Computed values

Crystal, Case, Theory, Remark, Result
gas-phase electron-impact dissociative ionization e + Ta(O)H → TaH⁺ + O + 2e, -, CCSD(T)//ωB97X-D3(BJ), not checked against measurements; a large triples correction; a ground state's spin is unsure, thermochemical threshold energy at 0 K 15.31 eV
an 8-layer stack of WSe2 in AbA BcB CaC AbA BcB CaC AbA BcB stacking, "sites lettered from the bottom, anions in capitals", optB86b-vdW, not checked against measurements, mean electrostatic potential at layer 2's atoms minus layer 1's (from the bottom) -41.0 mV; mean electrostatic potential at layer 3's atoms minus layer 2's (from the bottom) -50.7 mV; mean electrostatic potential at layer 4's atoms minus layer 3's (from the bottom) -50.8 mV; mean electrostatic potential at layer 5's atoms minus layer 4's (from the bottom) -50.6 mV; mean electrostatic potential at layer 6's atoms minus layer 5's (from the bottom) -50.7 mV; mean electrostatic potential at layer 7's atoms minus layer 6's (from the bottom) -51.0 mV
first intermediate in the aqueous cleavage of the Si-N bond of Si(NH2)3-NHCH3 (a cluster model of SiCN) by F⁻, "3 further explicit waters, etchant at 1 mol/L, associative path; at this point: adduct", B3LYP-D4/C-PCM, -, Si-N distance (bond to the leaving group) 1.865 Å; Si-F distance (new bond) 1.798 Å; angle between the new bond and the bond to the leaving group 176 degrees
F-covered IrAl(110) surface with Al/Ir termination (atomic F adlayer), surface cell area 1.02 nm², optB88-vdW//rev-vdW-DF2, not checked against measurements; the surface itself rearranges, "mean formation energy per adsorbate (3.9 per nm², against F2(g)) -3.57 eV; mean formation energy per adsorbate (5.9 per nm², against F2(g)) -3.55 eV; mean formation energy per adsorbate (7.8 per nm², against F2(g)) -3.53 eV; mean formation energy per adsorbate (9.8 per nm², against F2(g)) -3.54 eV"
As on Ga's site near the interface of Al2O3 on As-terminated In0.5Ga0.5As(001), "8.4 Å into the In0.5Ga0.5As from interface 2, the lower As-terminated (001) face of In0.5Ga0.5As against Al2O3, at a site bonded to 4 As", HSE, one site in one model; this method missed its lab check, isotropic As-75 hyperfine coupling of the atom with the most spin (charge state +1) 231.6 MHz
Ga on As's site near the interface of pseudomorphic Al0.25Ga0.75As on GaAs(001), "4.9 Å into the Al0.25Ga0.75As from interface 1, at a site bonded to 1 Al + 3 Ga, Fermi level at the VBM of GaAs, against α-Ga and grey As", HSE, one site in one model; a hybrid's energy for a metal is a doubtful reference; not checked against measurements, formation energy (charge +1) 2.91 eV; formation energy (charge 0) 2.91 eV; formation energy (charge -1) 3.30 eV; formation energy (charge -2) 4.05 eV
gas-phase reaction PH2(NHMe) → PH2 + NHMe, -, a collision-limit estimate on r2SCAN-D4//PBE0-D3(BJ), not checked against measurements, log10 of an upper bound on the high-pressure rate constant in s⁻¹ (200 °C) -11.6; log10 of an upper bound on the high-pressure rate constant in s⁻¹ (300 °C) -6.4; log10 of an upper bound on the high-pressure rate constant in s⁻¹ (400 °C) -2.7
diamond cubic silicon, point defect Fe_i, r2SCAN with HSE06 band edges, a lower state may be missing, zero phonon line (electron capture at charge +1) 0.73 eV; relaxation energy (electron capture at charge +1) 0.09 eV; mean phonon energy (electron capture at charge +1) 37 meV; lower bound on the Huang Rhys factor (electron capture at charge +1) 2.6; classical barrier to nonradiative capture (electron capture at charge +1) 1.07 eV; emission width at 300 K (electron capture at charge +1) 0.18 eV